DFT results

SevenNet-l3i5 (machine-learned potential) gives Ni5TlP in P4/mmm a formation energy of -0.1 eV per atom.
GGA-PBEsol gives AlGaO₃ in C2/c (-0.8% (001) biaxial strain) a hole mass (harmonic mean over directions) of 1.972 m_e, an energy relative to the unstrained cell of 1.485 meV/atom and a mean in-plane stress, positive in tension of -2.731 GPa.
GGA-PBEsol gives TiSiGe in P2/c (-1.5% (010) biaxial strain) a density of states within about 0.4 eV of the Fermi level of 0.369 states/eV per atom, an energy relative to the unstrained cell of 6.754 meV/atom and a mean in-plane stress, positive in tension of -5.099 GPa.
HISS gives CaNiSi₂ in R3̄m a bulk modulus of 92 GPa.
MGGAC predicts that Co₆N in P3̄1m (spin-polarized, FM) has a magnetic moment of 1.6 μB per atom.
GGA-PBEsol gives TeSe3O in P1 (+3% uniaxial strain along [010]) a longest distance from O to its first shell of neighbours of 2.143 Å and a mean transverse strain of -0.426 %.
r²SCAN gives Cu₂Au₃Sn in Cmmm a density of states within about 0.2 eV of the Fermi level of 0.280 states/eV per atom.
r2SCAN+D3(BJ) predicts that HP1-SiS₂ (sheared by +3.6% between the [010] and [100] axes) has a calculated smallest direct gap of 3.603 eV.